Computed values

Q: What does ωB97X-D3(BJ) give for gaseous Zr(SiH3)4⁻ (doublet, anion of: tetrakis(silyl)zirconium)?
A: The distance from central Zr to ligand Si is 2.744 Å, the smallest angle subtended at zirconium by two bonded silicon atoms is 108 degrees and the max. bond angle Si-Zr-Si is 112 degrees.

Q: What does ωB97X-D3(BJ) give for the gas-phase silylation reaction ZrCl$_{4}$ + SiHCl$_{3}$ → Zr(SiCl$_{3}$)Cl$_{3}$ + HCl?
A: The Zr–Si internuclear separation for the new bond in the first-listed product is 2.64 Å, the Zr–Si Mayer bond order in the first product (new bond) is 0.79, the partial atomic charge (Hirshfeld) on Zr in product 1 is 0.50 e, the newly formed H–Cl bond distance in product 2 is 1.28 Å and the MBO(H–Cl) for the new bond in the second product is 0.99.